We ran r2SCAN on P substituting for Si at the coincidence interface of tetragonal MoSi2(110) with β-Si3N4(0001) (one solute atom per 0.53 nm², matched at 3:1 surface cells, rotated by 29.9°, Si3N4 strained by 3.1% and 2.8%) (remark: not checked against measurements; an idealized interface, with no sites tried inside the Si3N4) and found that its segregation energy from a substitutional site in bulk MoSi2 (negative if bound) (most stable site) is -0.77 eV.